Calculated properties

According to DFT (r2SCAN), K2NaAgF6 [Fm-3m] has a mean Bader charge on potassium atoms of 0.91 e, a mean Bader charge on sodium atoms of 0.90 e, a mean Bader charge on silver atoms of 1.57 e and a mean Bader charge on fluorine atoms of -0.72 e.

At the DFT (r2SCAN) level, Zr2Be2Al [P4/mbm] shows a mean Bader charge on zirconium atoms of 1.18 e and a mean Bader charge on aluminum atoms of -0.77 e.

At the r2SCAN+U level, Cs2Ni3F8 [C2/m] shows a mean Bader charge on cesium atoms of 0.93 e, a mean Bader charge on nickel atoms of 1.48 e and a mean Bader charge on fluorine atoms of -0.79 e.

According to DFT (r2SCAN), La5Ge2C2 [Pbam] has a mean Bader charge on lanthanum atoms of 1.28 e, a mean Bader charge on germanium atoms of -1.91 e and a mean Bader charge on carbon atoms of -1.30 e.

According to DFT (r2SCAN), Na3Ag3ZnCl8 [R-3m] has a mean Bader charge on sodium atoms of 0.88 e, a mean Bader charge on silver atoms of 0.63 e, a mean Bader charge on zinc atoms of 1.23 e and a mean Bader charge on chlorine atoms of -0.72 e.

At the DFT (r2SCAN) level, lacunar spinel GaNb4S8 shows a mean Bader charge on gallium atoms of 1.33 e, a mean Bader charge on niobium atoms of 1.65 e and a mean Bader charge on sulfur atoms of -0.99 e.

According to DFT (r2SCAN), Au7GeBi2 [P-4m2] has a mean Bader charge on gold atoms of -0.27 e, a mean Bader charge on germanium atoms of 0.46 e and a mean Bader charge on bismuth atoms of 0.72 e.

At the DFT (r2SCAN) level, TiAl3 [I4/mmm] shows a mean Bader charge on titanium atoms of 0.90 e and a mean Bader charge on aluminum atoms of -0.30 e.

At the DFT (r2SCAN) level, RhSn4S8 [R-3m] shows a mean Bader charge on rhodium atoms of 0.53 e, a mean Bader charge on tin atoms of 1.50 e and a mean Bader charge on sulfur atoms of -0.82 e.

At the DFT (r2SCAN) level, LiAgO2 [P42/mmc] shows a mean Bader charge on lithium atoms of 0.89 e, a mean Bader charge on silver atoms of 1.12 e and a mean Bader charge on oxygen atoms of -1.00 e.

At the r2SCAN+U level, Ag3FeBr2F6 [C2] shows a mean Bader charge on silver atoms of 0.90 e, a mean Bader charge on iron atoms of 2.14 e, a mean Bader charge on bromine atoms of -0.25 e and a mean Bader charge on fluorine atoms of -0.72 e.

According to DFT (r2SCAN), InGa2Ge [R-3m] has a mean Bader charge on indium atoms of 0.27 e, a mean Bader charge on gallium atoms of 0.09 e and a mean Bader charge on germanium atoms of -0.45 e.

According to DFT (r2SCAN), Fe3Ni12Al [P4/mmm] has a mean Bader charge on iron atoms of 0.53 e, a mean Bader charge on nickel atoms of -0.30 e and a mean Bader charge on aluminum atoms of 2.03 e.

According to r2SCAN+U, Ba2NiTe3O12 [R-3m] has a mean Bader charge on barium atoms of 1.72 e, a mean Bader charge on nickel atoms of 1.41 e, a mean Bader charge on tellurium atoms of 3.44 e and a mean Bader charge on oxygen atoms of -1.26 e.

According to DFT (r2SCAN), Pd8Sn2Se [C2/m] has a mean Bader charge on palladium atoms of -0.19 e, a mean Bader charge on tin atoms of 0.82 e and a mean Bader charge on selenium atoms of -0.13 e.

According to DFT (r2SCAN), TiRh3Ga2 [P4/mmm] has a mean Bader charge on titanium atoms of 1.48 e, a mean Bader charge on rhodium atoms of -0.91 e and a mean Bader charge on gallium atoms of 0.62 e.

At the DFT (r2SCAN) level, Ti5Ir4Cu [P4/mmm] shows a mean Bader charge on titanium atoms of 1.50 e, a mean Bader charge on iridium atoms of -1.61 e and a mean Bader charge on copper atoms of -1.07 e.

At the DFT (r2SCAN) level, SrIr2Zn2 [I4/mmm] shows a mean Bader charge on strontium atoms of 1.42 e, a mean Bader charge on iridium atoms of -1.00 e and a mean Bader charge on zinc atoms of 0.29 e.

According to r2SCAN+U, Ba3ScMo2O9 [Cm] has a mean Bader charge on barium atoms of 1.58 e, a mean Bader charge on scandium atoms of 2.08 e, a mean Bader charge on molybdenum atoms of 2.47 e and a mean Bader charge on oxygen atoms of -1.31 e.

According to DFT (r2SCAN), Ca4MgPd5 [P4/mmm] has a mean Bader charge on calcium atoms of 1.33 e, a mean Bader charge on magnesium atoms of 1.56 e and a mean Bader charge on palladium atoms of -1.37 e.

According to r2SCAN+rVV10, BiAuS2 [Cm] has a mean Bader charge on bismuth atoms of 1.28 e, a mean Bader charge on gold atoms of 0.12 e and a mean Bader charge on sulfur atoms of -0.70 e.

According to r2SCAN+rVV10, Cu3NbTe3S [R3m] has a mean Bader charge on copper atoms of 0.22 e, a mean Bader charge on niobium atoms of 1.39 e, a mean Bader charge on tellurium atoms of -0.41 e and a mean Bader charge on sulfur atoms of -0.82 e.

At the DFT (r2SCAN) level, Sc2AuGe2 [P4/mbm] shows a mean Bader charge on scandium atoms of 1.54 e, a mean Bader charge on gold atoms of -1.14 e and a mean Bader charge on germanium atoms of -0.97 e.

At the r2SCAN+rVV10 level, MnOs2O8 [P-1] shows a mean Bader charge on manganese atoms of 1.81 e, a mean Bader charge on osmium atoms of 2.62 e and a mean Bader charge on oxygen atoms of -0.88 e.